{"compound": "Al4Zr2TiO12", "space_group": "R-3", "method": "DFT (PBEsol)", "energy of mixing from Al4Ti3O12 and Al4Zr3O12 in the R-3 structure [meV/atom]": 30.38}